First-principles data

the first transition state in the aqueous oxidation of the Cd-Te bond of Cd(OH)(H2O)2-TeH (a cluster model of CdTe) by H2O2, 3 further explicit waters, etchant at 1 mol/L, multistep oxidation; at this point: Te-O forms, O-O breaks and H transfer
functional: B3LYP-D4/C-PCM
Cd–Te distance to the leaving group: 2.739 Å
magnitude of the imaginary vibrational frequency: 478 1/cm